Calculations on Cu₃Sn₂Bi in P6₃/mmc with MACE-MPA-0 (machine-learned potential) yield a stiffness matrix element C44 of 29.65 GPa, a Poisson's ratio from the Hill-averaged bulk and shear moduli of 0.355, a longitudinal acoustic velocity (polycrystalline average) of 3.295 km s⁻¹, a S-wave velocity of the polycrystalline material of 1.564 km s⁻¹ and a Debye temperature from elastic constants of 192.3 K.

With LDA, we obtain for the point defect C_N (site 2 of 6) in ZrTiN₂ in P3m1 (doped with 16.7% carbon) a near-Fermi-level density of states (DOS, window half-width ≈ 0.4 eV) of 0.330 states/eV per atom.

With rev-vdW-DF2, we obtain for tin monoxide in Pca2₁ an electron effective mass m* of 0.53 m_e.

Calculations on IrGaGe₂ in Cmcm with PBEsol yield a near-Fermi-level density of states (DOS, window half-width ≈ 0.2 eV) of 0.216 states/eV per atom.

Calculations on the (010) surface of CuVO3 in Cm (9.4 Å film) with LDA (remark: doubtful: it includes the strain energy of another functional's geometry) yield a γ_surf of 1.04 J/m².

Calculations on Hf₃TiSe₈ in P3̄m1 with LDA (remark: doubtful: it includes the strain energy of another functional's geometry) yield a ΔE_mix vs. P3̄m1 HfSe₂ and P3̄m1 TiSe₂ of 14.00 meV/atom.

Calculations on YPtGa₄ in Cmcm with HSE06 (remark: doubtful: it includes the strain energy of another functional's geometry) yield a ΔHf of -0.77 eV per atom.

Calculations on Rb₂PdSSe in Cmc2₁ with HISS yield a theoretical direct gap Eg,dir of 3.013 eV and a mh* (harmonic average over directions) of 1.302 m_e.